First-principles data

## PH adsorbed on the Ru (0001) facet
rev-vdW-DF2 results
shortest adsorbate-to-substrate P–Ru bond distance: 2.30 Å
length of the P–H bond in the adsorbed state: 1.43 Å